Simulation summary

formula & space group & functional & result \\
\hline
Zr2MgY & No. 99 & r2SCAN & formation energy per atom 0.0 eV/atom \\
Bi2AgPd2 & No. 71 & r2SCAN & calculated band gap including spin-orbit coupling 0.00 eV \\
ZrInAgSe3 & No. 11 & r2SCAN+rVV10 & K/μ 2.14; longitudinal sound velocity vL 3.19 km/s; speed of sound (transverse waves) 1.71 km/s; average elastic wave velocity vm 1.91 km/s; Debye temperature (ΘD) 195 K; amorphous limit of the lattice thermal conductivity 0.43 W/(m·K) \\
ZnAu4Cu4 & No. 139 & r2SCAN & average Bader charge of Cu 0.26 e; average Bader charge of Au -0.39 e; average Bader charge of Zn 0.52 e \\